Crystal; Symmetry; Theory; Remark; Result
Re3SiAs6; R-3m; r²SCAN+rVV10; -; net moment 0.00 μB/atom
Fe2MoO4; Pma2; r2SCAN; -; energy of formation -1.63 eV/atom
trigonal RbGaMo2O8; P-3, trigonal; r2SCAN; -; "density 3.95 g/cm³; energy above competing phases -10 meV/atom; cohesive energy 5.30 eV/atom"
tetragonal EuYON; P4/mmm, tetragonal; r2SCAN; the magnetic order is undecided; "largest atomic moment 6.62 μB; magnetisation 0.00 T; size of the spin polarisation at Fermi level 0.0 %; lead of parallel spins over the best other order -3 meV per magnetic atom"